Computed values

Crystal & Space group & System & expt. & Functional & Remark & Electron affinity [eV] \\
\hline
(001)-oriented AlSc2N3 surface & Immm & slab thickness = 18.5 Å & - & AM05 & - & 2.7 \\
θ-Al2O3 & C2/m & (001) surface, 10.9 Å film & Al2O3 (phase not stated): electron affinity = 1.92 eV & PBEsol & - & 3.8 \\
Sb2SeSTe & P2/m & nanosheet, 2-layer slab & - & LDA & - & 4.8 \\
Sc3AlN4 & R-3m & (11-20) surface, 7.8 Å film & - & PBEsol & - & 3.2 \\
pilsenite (Bi4Te3) & R-3m & (11-20) surface, 8.9 Å film & - & HSEsol & - & 4.1 \\
Bi2Sb2TeSe5 & - & nanosheet & - & PBEsol & - & 5.0 \\
(0001)-oriented 2H-silicon surface & - & 6.4-Å-thick slab passivated with hydrogen & - & PBE & - & 3.6 \\
BaAg2S2 & P-3m1 & (11-20) surface, 4.4 Å film & - & PBE & - & 2.7 \\
MoSSe & P3m1 & nanosheet, 4-layer slab & - & PBE+D3(BJ) & doubtful & 5.8 \\
diphosphorus triselenide (P2Se3) & P2_1/c & nanosheet, 2-layer slab & - & HSE06 & - & 3.4 \\
(110)-oriented zinc-blende aluminum antimonide surface & - & slab thickness = 17.5 Å & electron affinity = 3.65 eV (single crystal, (110) face, photoelectric threshold minus gap) & RPBE & - & 4.2 \\
(101)-oriented Ba3Sc2O6 surface & I4/mmm & slab thickness = 12.1 Å & - & r2SCAN+rVV10 & - & 1.6 \\